Computed values

compound & system & theory & remark & equilibrium charge state with E$_{F}$ = E$_{VBM}$ of GaN [e] & charge state with the lowest formation energy for E$_{F}$ at the CBM of GaN [e] \\
\hline
N on O's site near the interface of Al2O3 on GaN(0001) & 2.7 Å into the amorphous Al2O3 from interface 1, the Ga face, (0001), of GaN against Al2O3, at a site bonded to 3 Al & hybrid DFT (HSE06) & one site in one model; shallow levels aren't counted; includes a wider rearrangement of the stack & 1 & -1 \\
a Ga vacancy near the interface of SiO2 on the polar faces of GaN & 3.3 Å into the GaN from interface 1, the Ga face, (0001), of GaN against SiO2, at a site bonded to 4 N & DFT (r2SCAN) & one site in one model; shallow levels aren't counted; the defect moves or rebonds away from this site & 3 & -3 \\
V_N with H added near the fully strained Al$_{0.25}$Ga$_{0.75}$N/GaN(0001) interface & 1.6 Å into the Al0.25Ga0.75N from interface 2, the N face, (000-1), of GaN against Al0.25Ga0.75N & TASK & one site in one model; shallow levels aren't counted; the passivant doesn't stay bonded at the defect & 2 & 0.00 \\
vacant N site near the interface of Si$_{3}$N$_{4}$ on both polar faces of GaN & interface 1, GaN (0001) (Ga face)/amorphous Si$_{3}$N$_{4}$, d = 1.5 Å into the Si$_{3}$N$_{4}$ & hybrid DFT (HSE06) & one site in one model; shallow levels aren't counted; the defect moves or rebonds away from this site & 1 & -1 \\
V_N–2F complex near the HfO$_{2}$/GaN(0001) interface & 1.5 Å deep in GaN, interface 1, Ga-face (0001) GaN/HfO$_{2}$ & HISS & one site in one model; shallow levels aren't counted; includes a wider rearrangement of the stack & 1 & -1 \\
vacant Al site close to the coherent, pseudomorphic Al$_{0.5}$Ga$_{0.5}$N/GaN(0001) interface & 3.5 Å into Al$_{0.5}$Ga$_{0.5}$N from interface 2, the N-polarity (000-1) surface of GaN adjoining Al$_{0.5}$Ga$_{0.5}$N, 4 N first neighbours & hybrid DFT (HSE06) & one site in one model; shallow levels aren't counted; the defect moves or rebonds away from this site & 3 & -3 \\
V_N near the Al$_{2}$SiO$_{5}$/GaN(0001) interface & depth 3.5 Å in GaN, interface 2 = N-polar (000-1) GaN meeting Al$_{2}$SiO$_{5}$, 4 Ga nearest neighbours & HISS & one site in one model; shallow levels aren't counted & 3 & -1 \\